First-principles data

r2SCAN+rVV10+SOC gives Pt2Sn3S8Se2 (P3m1, #156) a directionally averaged hole effective mass (harmonic mean) of 1.781 m0.